## α-quartz silica in P3_221, fluorine replacing oxygen complexed with a silicon vacancy, charge -2, spin 1/2, about C1 symmetry, nucleus: Si with 4 O at 1.60 to 1.65 Å, 1.6 Å from the atom with the most spin
r2SCAN on HSE06 geometries results
remark: HSE06, which gave the structure, may spread the hole too far; the isotropic part lacks core polarization
isotropic hyperfine constant a(²⁹Si): 33.2 MHz
²⁹Si dipolar hyperfine coupling T (A∥ = a_iso + 2T): -1.75 MHz

## Co on S's site in free-standing monolayer 2H-MoS2
r2SCAN+rVV10 results
remark: such values missed their lab check
E(0/+) - E_VBM: 0.46 eV
E_CBM - E(0/+): 1.30 eV
(+1/0) transition level referenced to vacuum: -5.70 eV
E(-/0) - E_VBM: 1.72 eV
E_CBM - E(-/0): 0.05 eV
(0/-1) transition level referenced to vacuum: -4.44 eV

## Cl-passivated Si(111), reaction P(SiH3)3(g) + Cl* → P(SiH3)2* + SiH3Cl(g) (exchange with a surface group; the two bonds swap partners) at a surface Si atom, 1.15 nm² cell
r2SCAN+rVV10 results
zero-point energy correction to the activation barrier from the adsorbed state: 0.09 eV
ΔE_ZPE of the TS, referenced to infinitely separated reactants: 0.09 eV
ΔE_ZPE for reactant adsorption before reaction: 0.00 eV
ZPE(separated products) − ZPE(separated reactants): 0.05 eV

## bare W(110), reaction HfCl4 → HfCl4* (between the inhibitors) at a full inhibitor layer of butyl(dimethylamino)dimethylsilane (bound by SiMe2(nBu)(NMe2) → SiC8H20N* + ½ H2; 2.0 per nm²), less one molecule per cell,, 1.48 nm² cell, gas at 10 Pa
transition-state theory on r2SCAN+rVV10 results
remark: not checked against measurements; from a constrained structure, not a true saddle; the top may be a constrained point on the way into the layer; with estimated vibrations
log10 of the net turnover frequency in s⁻¹ at 150 °C, neglecting competing reactions: 4.0
log10 of the net turnover frequency in s⁻¹ at 250 °C, neglecting competing reactions: 3.4
log10 of the net turnover frequency in s⁻¹ at 350 °C, neglecting competing reactions: 2.9

## bare TiN(100) surface, reaction [C4H9S]* + MoCp2H2 → H* + [C4H9S]MoH(C5H5)2 (MoCp2H2 = bis(cyclopentadienyl)dihydridomolybdenum) at a full inhibitor layer of butanethiol (bound by BuSH → C4H9S* + ½ H2; 5.6 per nm²), 1.78 nm² cell, gas at 10 Pa
transition-state theory on optB88-vdW//r2SCAN+rVV10 results
remark: not checked against measurements; from a constrained structure, not a true saddle; the final products' energy is unknown; the reference layer relaxed to a lower form; with estimated vibrations
log10 of the net turnover frequency in s⁻¹ at 150 °C, neglecting competing reactions: -49.6
log10 of the net turnover frequency in s⁻¹ at 250 °C, neglecting competing reactions: -40.3
log10 of the net turnover frequency in s⁻¹ at 350 °C, neglecting competing reactions: -34.0

## amorphous multicomponent oxide with In, Ga and Zn cations in a mole ratio of 1:2:1, Zn atom (with a share of the trapped electrons; neighbours O at 1.95, 1.99 and 2.07 Å; nearest metal In at 2.67 Å; 1.75 Å from the defect) at an O vacancy holding one H (charge -1; as H on metal; the missing O was bonded to 3 Ga; nearest metals In at 1.6 Å, Zn at 1.7 Å, In at 2.6 Å, Ga at 2.7 Å and Zn at 3.9 Å)
LAK ΔSCF on r2SCAN geometries results
remark: not checked against measurements; a learned potential made the glass; metals trap two of the electrons, and in HSE06 such forms are almost never as stable as charge +1; without the cell's charged background, about 0.2 eV higher per unit of positive charge
Zn 2p chemical shift in binding energy, referenced to the average of all Zn sites in the defect-free film: -0.06 eV

## bare GaN(10-10), surface Ga atom (bonded to 3 N, and to O of the adsorbate; level with the adsorbate-free surface's top heavy atom; Ga-N 1.85 to 1.96 Å, Ga-adsorbate O 1.90 Å) beside reacted acetylacetone (enol) (split into C5H7O2 (on Ga) and H (on N)), coverage 1.01 per nm²
r2SCAN ΔSCF on r2SCAN+rVV10 geometries results
remark: its lab check passed, but had no case like this; other products may be lower
gallium 2p3/2 core-electron binding energy shift (ΔCEBE) from the same level in the substrate: 0.16 eV
Ga 2p3/2 XPS shift due to initial-state effects, measured from the substrate's own peak: -0.14 eV
final-state (screening) contribution to the Ga 2p3/2 binding energy shift from the substrate line: 0.30 eV

## beta-silicon carbide, chlorine replacing carbon, charge +3, no free-carrier scattering, 1e20 defects/cm³
HSE06 (partly with r2SCAN force constants) + T-matrix and Boltzmann transport results
remark: the same calculation in r2SCAN missed its lab check on dopants that give free carriers; the defect's scattering is probably a little low; may not be converged in the phonon mesh; from a small supercell, whose images affect the defect strongly
lattice thermal conductivity κ_L at room temperature including only the force-constant perturbation of the defect: 304 W m⁻¹ K⁻¹

## O-vacancy defect in an a-In-Zn-O film composition of In:Zn = 1:3 (atomic), Fermi level at the conduction band minimum, against ½O2
HSE06 (relaxed in HSE06) results
remark: a learned potential made the glass; not checked against measurements
σ over samples of min E_f + E_m (long-range), charge +2: 0.31 eV

## cleavage by aqueous HCl of the Ti–N bond in a Ti(OH)3-NHTi(OH)3 cluster modeling the oxidized surface of titanium nitride, 3 further explicit waters, etchant at 1 mol/L, its parts already together, a path on which the metal first binds the new group
LC-ωPBE-D3(BJ)/SMD//B3LYP-D4 results
remark: this method missed its lab check; includes the metal's uptake of water; the metal may hold too few waters; forms with a further bridge, which can be much lower, were left out
ΔG of the reactant complex vs. separated reactants (25 °C): -42.1 kJ/mol
G(intermediate) − G(separated reactants) at 25 °C (bond intact, new non-aqua ligand on the metal): -49.9 kJ/mol
ΔG of TS2 vs. separated reactants (Ti–N cleavage, 25 °C): -17.3 kJ/mol
G(product complex) − G(separated reactants) at 25 °C: -95.3 kJ/mol

## Pd_6 cluster on Ru(0001) with a 1/4 ML (2×2) O overlayer in hcp hollow sites, unreacted with the surface
DFT (PBEsol) results
remark: the same calculation in r2SCAN+rVV10 missed its lab check; a larger cell may hold a lower, longer shape; rests on an intact structure that is metastable against reacting with the surface
energy of the heaped or upright form less the flat-lying form: 0.79 eV

## single H2O molecule on freestanding graphene with a pore formed by removing one six-carbon ring and substituting O for the 6 edge atoms, at the transition state for passing through
r2SCAN+rVV10 results
harmonic wavenumber ν̃ of the highest-frequency guest mode (rigid membrane): 3911 1/cm
frozen-sheet ν̃_harm of the 2nd highest guest mode: 3828 1/cm
harmonic frequency of the adsorbate's 3rd highest mode (substrate held fixed): 1615 1/cm
4th highest harmonic frequency from the guest-only partial Hessian: 424 1/cm
5th highest harmonic frequency from the guest-only partial Hessian: 401 1/cm
6th highest harmonic frequency from the guest-only partial Hessian: 312 1/cm

## amorphous InGaZnO4 (cooled at 270 K/ps), Zn atom (with a share of the trapped electrons; neighbours O at 1.90, 1.97 and 2.48 Å; nearest metal Zn at 2.68 Å; 1.4 Å from the defect) at an O vacancy (charge 0; the missing O was bonded to 1 In and 2 Zn; nearest metals Zn at 1.4 Å, In at 1.7 Å, Zn at 1.8 Å, In at 3.2 Å and Zn at 3.5 Å)
HSE06 ΔSCF on r2SCAN geometries results
remark: not checked against measurements; a learned potential made the glass; the structure isn't a minimum in HSE06
Zn 2p chemical shift in binding energy, referenced to the average of all Zn sites in the defect-free film: 0.46 eV

## gas-phase dissociation Rh(hfac)(CO)2⁺ → Rh(CO)2 + hfac⁺ (rearranged), hfac: hexafluoroacetylacetonato
ωB97M-V//ωB97X-D3(BJ) results
remark: not checked against measurements
ΔE of dissociation at 0 K: 5.67 eV

## an extra Ru atom in amorphous HfAl2O5, charge +2, Fermi level at mid-gap, mean over cells' lowest sites
PBEsol on r2SCAN geometries results
remark: not checked against measurements; a learned potential made the glass; the glass settled further in some cells
E_sol (ref. bulk Ru): 2.67 eV
E_sol (ref. free Ru atom): -5.10 eV

## rutile TiO2 with 1 Zr for Ti in 8 formula units, (001) film at +2% biaxial strain, space group C2, the ideal rutile cell's axes a ≤ b
r2SCAN+rVV10 results
remark: not checked against measurements
unit cell parameter a: 4.718 Å
lattice constant b: 4.718 Å
lattice parameter c: 2.961 Å
V per formula unit: 32.96 Å³
largest absolute difference between a cell angle and 90°: 0.7 degrees

## single-layer GaSe topped by a parallel SnS2 monolayer that slides to take the stacking sequence from AbbA BcA to AbbA CaB, sites lettered from the bottom, anions in capitals, strained to a common lattice
rev-vdW-DF2 results
remark: not checked against measurements
a: 3.729 Å
change in the electrostatic potential jump, upper minus lower vacuum: 90.5 mV
2D switchable OOP polarization (half the absolute change in dipole moment per area): 0.401 pC/m

## Mo(CO)2(NO)* dissociation into Mo(CO)(NO)* and CO* on Mo(111)
RPBE//rev-vdW-DF2 results
remark: this method puts whole depositions too far uphill
reaction energy E_rxn, non-interacting separate adsorbates: -0.26 eV

## amorphous indium antimony oxide with In:Sb = 5:1
HISS results
remark: a learned potential made the glass; not checked against measurements; larger cells give narrower gaps
calculated band gap with tail states: 2.99 eV

## rutile (titanium dioxide), oxygen vacancy, charge 0, spin 1, about C1 symmetry, nucleus: O with 3 Ti at 1.87 to 2.03 Å, 2.03 Å from the atom with the most spin, the lower in isotropic coupling's size of 2 such
r2SCAN on HSE06 geometries results
remark: the sign means little, as η is near 1
nuclear quadrupole coupling constant of ¹⁷O: -1.19 MHz

## the gas-phase dissociative electron attachment e⁻ + RuCpH(CO) → RuCpH⁻ + CO
B2GP-PLYP-D3(BJ)//ωB97X-D3(BJ) results
remark: not checked against measurements; a ground state's spin is unsure; spin-contaminated
thermochemical threshold E_th(0 K): 1.85 eV

## one Ru atom on free-standing monolayer h-BN with a six-atom hole (one ring)
HSE06+rVV10 on r2SCAN+rVV10 geometries results
remark: the same calculation in r2SCAN+rVV10 missed its lab check
adsorption energy at the most stable site, relative to the isolated atom (positive = bound): 5.80 eV
ΔE at the most stable site, relative to an adatom on the defect-free sheet: -4.99 eV

## gas-phase reaction SeHEt → SeH2 + C2H4
transition-state theory on ωB97M(2)//PBE0-D3(BJ) results
remark: not checked against measurements
base-10 logarithm of the high-pressure limiting rate constant (in s⁻¹) at 200 °C: -16.8
base-10 logarithm of the high-pressure limiting rate constant (in s⁻¹) at 300 °C: -11.5
base-10 logarithm of the high-pressure limiting rate constant (in s⁻¹) at 400 °C: -7.8

## AlN (aluminum nitride), antimony replacing aluminum, charge -2, no free-carrier scattering, averaged over directions
HSE06 (partly with r2SCAN force constants) + T-matrix and Boltzmann transport results
remark: the same calculation in r2SCAN missed its lab check on dopants that give free carriers; the defect's scattering is probably a little low; rough, as it's largely extrapolated to long waves; from a small supercell, whose images affect the defect strongly
κ_ph (T = 300 K, n_def = 1 × 10²¹ cm⁻³): 22.5 W m⁻¹ K⁻¹

## β-Si3N4(0001) surface terminated with 6.0 OH nm⁻² and 6.0 NH nm⁻², reaction O-H* + hexyne → O-(hexyne·H)* (hexyne = 3-hexyne), 1.50 nm² cell, gas at 10 Pa
transition-state theory on rev-vdW-DF2//r2SCAN+rVV10 results
remark: this method missed its lab check on sticking probabilities; the slab has a lower form
k_B T² d ln k/dT for the reaction from the adsorbed state at 250 °C: 1.57 eV
log10 k_fwd (k_fwd in s⁻¹, adsorbed reactant) at 250 °C: -2.6
common logarithm of the rate coefficient for the reverse process (per second) at 250 °C: -8.9
decadic logarithm of the reaction probability per incident molecule at 250 °C: -15.0

## amorphous In-Ga oxide (In:Ga = 2:1), O atom (bonded to 2 In and 2 Ga; 3.40 Å from the defect) at an O vacancy holding one H (charge +1; as H on metal; the missing O was bonded to 2 In and 1 Ga; nearest metals Ga at 1.9 Å, In at 2.0 Å, In at 2.1 Å, Ga at 3.4 Å and In at 3.6 Å)
r2SCAN meta-GGA results
remark: not checked against measurements; a learned potential made the glass; without the cell's charged background, about 0.2 eV higher per unit of positive charge; with the core hole its sign may differ
initial-state contribution to the O 1s binding energy shift from the average over O atoms in the defect-free film: 0.11 eV
defect-induced initial-state shift in the O 1s binding energy of the same atom: -0.23 eV

## amorphous multicomponent oxide with In, Ga and Zn cations in a mole ratio of 1:3:2, Ga atom (with a share of the trapped electrons; neighbours O at 1.85, 2.01 and 2.08 Å; nearest metal Zn at 2.57 Å; 1.59 Å from the defect) at an O vacancy holding one H (charge -1; as H on metal; the missing O was bonded to 1 In, 1 Ga and 1 Zn; nearest metals Zn at 1.5 Å, Ga at 1.6 Å, In at 2.4 Å, Ga at 3.1 Å and Zn at 3.3 Å)
r2SCAN meta-GGA results
remark: not checked against measurements; a learned potential made the glass; the structure isn't a minimum in HSE06; metals trap two of the electrons, and in HSE06 such forms are almost never as stable as charge +1; without the cell's charged background, about 0.2 eV higher per unit of positive charge; with the core hole its sign may differ
initial-state contribution to the Ga 1s binding energy shift from the average over Ga atoms in the defect-free film: 0.06 eV
defect-induced initial-state shift in the Ga 1s binding energy of the same atom: -0.13 eV

## AlAs (aluminum arsenide), silicon replacing aluminum, charge +1, no free-carrier scattering, 1e20 defects/cm³
PBEsol (partly with r2SCAN force constants) + T-matrix and Boltzmann transport results
remark: the same calculation in r2SCAN missed its lab check on dopants that give free carriers; the defect's scattering is probably a little low
lattice thermal conductivity κ_L at room temperature including only the force-constant perturbation of the defect: 57.1 W m⁻¹ K⁻¹

## bixbyite In2O3 in Ia-3, Pb on In's site, in its lowest form at each charge
r2SCAN meta-GGA results
remark: not checked against measurements
charge-state +1 relaxation volume, Fermi level pinned to the valence band edge: 3.5 Å³
V_rel (q = +1, E_F = CBM): 8.9 Å³
(dE_f/dε_∥)_min over orientations, (001) biaxial strain, tension positive, q = +1, E_F = E_VBM: -37 meV/%
biaxial strain coefficient of the defect formation energy ((001) plane, tensile positive), highest value over all orientations, charge state +1, Fermi energy at the valence-band edge: -36 meV/%
dE_f/dε for uniaxial stress ∥ [110] (ε > 0 in tension, q = +1, E_F = E_VBM, min. over orientations): -17 meV/%
max. dE_f/dε over orientations (uniaxial stress ∥ [110], tensile ε > 0, q = +1, E_F = E_VBM): -9 meV/%

## C2H6 on Al/Ni-terminated NiAl(110)
rev-vdW-DF2 results
remark: this method missed its lab check
adsorption energy E_ads (negative = bound): -0.19 eV
formation energy with CH4(g) and H2(g) as reference states: 0.52 eV

## RuAl in Pm-3m, under a constant hydrostatic pressure of 4 GPa, in shear on (110) along [001], other stresses relaxed, stress and strain counted from the hydrostatic state
RPBE results
τ_true(γ = 1.4%): 1.78 GPa
τ_true(γ = 3.5%): 4.42 GPa
τ_true(γ = 7%): 8.54 GPa
τ_true(γ = 10.5%): 12.1 GPa
τ_true(γ = 14%): 14.8 GPa
τ_true(γ = 17.5%): 16.6 GPa

## amorphous multicomponent oxide with In, Ga and Zn cations in a mole ratio of 1:1:2, Zn atom (neighbours O at 2.03, 2.06, 2.08, 2.14 and 2.48 Å; nearest metal Zn at 2.93 Å; 2.38 Å from the defect) at interstitial H (charge 0; as H on metal; nearest metals Zn at 1.8 Å, Zn at 2.4 Å, Zn at 2.4 Å, Zn at 2.7 Å and Zn at 3.1 Å)
LAK on r2SCAN geometries results
remark: a learned potential made the glass; the isotropic part lacks core polarization; this form is never the stable one in HSE06
a_iso(⁶⁷Zn): -11.1 MHz
principal ⁶⁷Zn hyperfine coupling constant of smallest magnitude: -9.5 MHz
⁶⁷Zn hyperfine tensor eigenvalue of second-largest magnitude: -11.6 MHz
zinc-67 principal hyperfine parameter A of largest magnitude: -12.1 MHz